Computed values

[PBE] W2Zr2Se7Te (space group P3m1), on the lattice of W2Mo2Se7Te: near-Fermi-level density of states (DOS, window half-width ≈ 0.4 eV) = 0.448 states/eV per atom
[PBE] Mo₂NbVO₁₀ (space group P4mm): near-Fermi-level density of states (DOS, window half-width ≈ 0.4 eV) = 0.250 states/eV per atom, spin polarisation in the vicinity of the Fermi level = -10.12 %, maximum local spin moment = 0.545 Bohr magnetons
[WC] platinum(IV) sulfide (space group Pa3̄): near-Fermi-level density of states (DOS, window half-width ≈ 0.4 eV) = 0.636 states/eV per atom
[PBE] B₂AlP₃ (space group P3m1) (remark: doubtful): near-Fermi-level density of states (DOS, window half-width ≈ 0.4 eV) = 0.082 states/eV per atom
[PBE] Mo2HfTiO8 (space group Immm), on the lattice of Zr2HfTiO8: near-Fermi-level density of states (DOS, window half-width ≈ 0.4 eV) = 0.397 states/eV per atom, spin polarisation in the vicinity of the Fermi level = 82.26 %, maximum local spin moment = 1.575 Bohr magnetons
[rev-vdW-DF2] TiWRe₂Te₈ (space group Pm): near-Fermi-level density of states (DOS, window half-width ≈ 0.4 eV) = 0.453 states/eV per atom
[optB86b-vdW] Co₂Sc₃Ge₃ (space group Cmcm), biaxial ε∥ = -2%, (001) plane: near-Fermi-level density of states (DOS, window half-width ≈ 0.4 eV) = 0.657 states/eV per atom
[PBEsol] Pd₇Co₂Fe₃ (space group P4̄m2): near-Fermi-level density of states (DOS, window half-width ≈ 0.4 eV) = 0.822 states/eV per atom, spin polarisation in the vicinity of the Fermi level = -54.93 %, maximum local spin moment = 3.100 Bohr magnetons
[PBE] cobalt monogermanide (space group Pnma) (remark: doubtful): near-Fermi-level density of states (DOS, window half-width ≈ 0.4 eV) = 0.696 states/eV per atom
[r2SCAN] Ag3CuNi2Sn2 (space group Pm): near-Fermi-level density of states (DOS, window half-width ≈ 0.4 eV) = 0.400 states/eV per atom
[PBE] NbTaTiC₃ (space group P3̄m1), P3̄m1 configuration, 33% heteroatomic pairs: near-Fermi-level density of states (DOS, window half-width ≈ 0.4 eV) = 0.323 states/eV per atom
[revPBE] tungsten carbide (space group P6₃mc): near-Fermi-level density of states (DOS, window half-width ≈ 0.4 eV) = 0.525 states/eV per atom